Computed values

Calculations on the (100) surface plane of Cs2NbCl4I2 in I4/mmm (3.9 Å thin film) with hybrid DFT (HSE06) yield a density of states within about 0.2 eV of the Fermi level of 0.617 states/eV per atom. With hybrid DFT (HSE06), we obtain for V_Cd^{0} (next to 4 Te) in MgCd4Se2Te3 in Cm (30-atom host supercell) (remark: doubtful: the moment doesn't fit the electron count, so bands are partly filled on this k-mesh) a theoretical widest gap near the Fermi level of 0.806 eV, a theoretical gap between filled and empty levels of 0.000 eV, a net spin moment of the cell of 1 μB and a largest spin moment on one atom of 0.165 μB. With rev-vdW-DF2, we obtain for the (001) surface plane of V3SiC in Pnma (11.1 Å thin film) (remark: doubtful: the k-mesh, or the interpolation on it, may be too coarse) a work function of 4.44 eV. Calculations on the magnesium hafnium oxide MgHf2O5 in Cmcm with DFT (r2SCAN) yield a lattice constant a of 3.939 Å, a lattice constant b of 10.26 Å, a lattice constant c of 10.36 Å, a density of 7.315 g/cm³, a mean distance to the nearest neighbour of 2.008 Å and a mean distance from Mg to its 6 nearest neighbours of 2.140 Å. Calculations on InGa2BNP3 in P1 with hybrid DFT (HSE06) (remark: doubtful: it includes the strain energy of another functional's geometry) yield an energy of mixing from Ga3BNP3 and In3BNP3 in the Cm structure of 34.62 meV/atom. With DFT (LDA), we obtain for a neutral Ti vacancy in CaPbTi2O6 in Amm2 (30-atom cell, from the pure elements) (remark: doubtful: it includes the strain energy of another functional's geometry) a defect formation energy of 13.44 eV. With MS-PBEl, we obtain for a vanadium substitutional on Nb (site 1 of 2) in niobium tungsten sulfide NbWS4 in Cm (1/6 substitution) a density of states within about 0.4 eV of the Fermi level of 0.260 states/eV per atom, a spin polarisation near the Fermi level of -14.73 %, a net spin moment of the cell of 3.042 μB and a largest spin moment on one atom of 1.371 μB. With hybrid DFT (HSE06), we obtain for a neutral Cl vacancy in a sheet of CoCl3 (32-atom cell) (remark: doubtful) an electron affinity of 6.02 eV. With DFT (r2SCAN), we obtain for Cd_Zn in Pt-Pd-Zn compound Pt2PdZn4 in I4/mmm (1/16 substitution) a lattice constant a of 6.205 Å, a lattice constant c of 5.701 Å, a mean distance from the doped site to its 12 nearest neighbours of 2.872 Å and a change in volume per atom of 1.492 %. With DFT (PBEsol), we obtain for the (110) surface plane of Pd-Ni compound PdNi4 in I4/m (12.0 Å thin film) a net moment of 0.61 μB per atom. Calculations on the (10-10) surface plane of gadolinium lanthanum oxide GdLa2O3 in P-3m1 (9.2 Å thin film) with DFT (r2SCAN) yield a work function of 3.12 eV. With HISS+SOC, we obtain for In_Nb in a sheet of niobium oxide dibromide (1/8 substitution) a theoretical widest gap near the Fermi level of 1.466 eV and a theoretical gap between filled and empty levels of 1.466 eV. Calculations on Y_La in La-Pd-Cu-Al compound La3Pd2CuAl3 in P31m (1/9 substitution) with DFT (PBEsol) yield a density of states within about 0.4 eV of the Fermi level of 0.548 states/eV per atom. With DFT (PBEsol), we obtain for Ru_Fe in Fe-Co-Pt compound FeCoPt2 in Cmmm (1/8 substitution) a density of states within about 0.4 eV of the Fermi level of 1.020 states/eV per atom, a spin polarisation near the Fermi level of -43.93 %, a net spin moment of the cell of 41.07 μB and a largest spin moment on one atom of 2.983 μB. With LAK, we obtain for the (110) surface of Li2CaBr4 in C2/m (8.1 Å film) an electron affinity of 2.42 eV. With DFT (PBEsol), we obtain for the Hf-Ti-Ni-Pd compound Hf4Ti4NiPd3 in Pm an energy of formation of -0.38 eV per atom. With hybrid DFT (HSE06), we obtain for the (110) surface of MgMnF4 in C2/c (9.2 Å film) a theoretical band gap of 5.20 eV. With DFT (PBEsol), we obtain for the (10-10) surface plane of niobium chromium silicide NbCrSi in P-62m (22.8 Å thin film) a surface energy of 3.12 J/m². With SevenNet-l3i5 (machine-learned potential), we obtain for the (100) surface plane of STO in P21/m (5.4 Å thin film) a surface energy of 0.70 J/m². With HISS, we obtain for BaPd3Ga2 in P6/mmm a density of states within about 0.4 eV of the Fermi level of 0.225 states/eV per atom. Calculations on the (110) surface plane of CsCl-type LaTl in Pm-3m (8.3 Å thin film) with DFT (r2SCAN) yield a work function of 3.27 eV. Calculations on V_Hg^{0} (next to 1 Se and 3 Te) in Hg2Zn2SeTe3 in P3m1 (32-atom host supercell) with DFT (r2SCAN) yield a mean outward shift of the defect site's first shell of neighbours of -0.294 Å and a largest shift of a host atom of 0.305 Å. Calculations on Mg4Ga2N in I41/amd with DFT (LDA) yield a density of states within about 0.4 eV of the Fermi level of 0.158 states/eV per atom. Calculations on the (110) surface plane of Sc-In-Ga compound Sc5In4Ga in P4/mmm (9.0 Å thin film) with DFT (PBEsol) yield a theoretical band gap of 0.00 eV.